Within PBEsol, Ag1 Cd1 Na1 S1 Se1 [#156] (periodic 1/1 multilayer) is found to have a ΔE_f of -0.6 eV per atom.
As1 Ca1 H1 Mn1 [#129] was studied in r²SCAN (remark: doubtful: it includes the strain energy of another functional's geometry), where its ΔE_f equals -0.7 eV per atom.
S2 Se1 Sn1 Te1 Zr1 [#6] (periodic 2/2 multilayer) was studied in LDA (remark: doubtful: it includes the strain energy of another functional's geometry), where its ΔE_f equals -0.8 eV per atom.
Within rev-vdW-DF2, HfTiZr2S2Se6 [Pm] (1 + 1 superlattice) is found to have a ΔE_f of -1.4 eV per atom.
S1 Sb3 Te1 [#13] (periodic 2/2 multilayer) was studied in PET-OMat-S (machine-learned potential), where its ΔE_f equals -0.1 eV per atom.
Ca2 Ge1 N2 Rh2 Si1 [#99] (periodic 1/1 multilayer) was studied in r²SCAN, where its ΔE_f equals -1.0 eV per atom.
Within PBEsol, Sc2IrCo [Fm-3m] is found to have a ΔE_f of -0.7 eV per atom.
Within SG4, Cd1 Sb2 Sr1 [#129] is found to have a ΔE_f of -0.6 eV per atom.
Ge1 S4 Sc6 Si1 [#47] (periodic 1/1 multilayer) was studied in TM (remark: doubtful: it includes the strain energy of another functional's geometry), where its ΔE_f equals -1.6 eV per atom.
As1 Cs1 Cu3 K1 P1 Rb1 [#160] (periodic 1/1 multilayer) was studied in MACE-MPA-0 (machine-learned potential), where its ΔE_f equals -0.3 eV per atom.
ZrSn [Cmcm] was studied in HSE06 (remark: doubtful: it includes the strain energy of another functional's geometry), where its ΔE_f equals -0.5 eV per atom.
Au1 Rh1 Sr4 [#59] (periodic 2/2 multilayer) was studied in PBEsol, where its ΔE_f equals -0.3 eV per atom.